First-principles data

At the r2SCAN with HSE06 band edges level, Mo_i in rhombohedral barium titanium oxide in R3m, no. 160 (remark: further charges may be stable) shows a unpaired electrons (charge +6) of 0.00, a unpaired electrons (charge +5) of 1, a unpaired electrons (charge +3) of 3, a unpaired electrons (charge +2) of 4, a unpaired electrons (charge +1) of 3 and a unpaired electrons (charge 0) of 0.00. According to r2SCAN with HSE06 band edges, W_Sb in BiO6SbSn in P-31c, no. 163 (remark: further charges may be stable) has a unpaired electrons (charge +1) of 0.00 and a unpaired electrons (charge 0) of 1. At the r2SCAN with HSE06 band edges level, F_O in thortveitite (scandium pyrosilicate) in C2/m, no. 12 (Wyckoff 8j, x = 0.24, y = 0.16, z = 0.21) shows a unpaired electrons (charge +1) of 0.00, a unpaired electrons (charge 0) of 1 and a unpaired electrons (charge -1) of 0.00. At the r2SCAN+rVV10 with HSE06 band edges level, Ni_Mo in MoS2 (molybdenum(IV) sulfide) in P63/mmc, no. 194 (remark: The perfect crystal gains by a distortion that a defect or a carrier set off in another calculation, so it is probably unstable at 0 K, and these numbers are for the undistorted form) shows a unpaired electrons (charge +1) of 1 and a unpaired electrons (charge -1) of 1.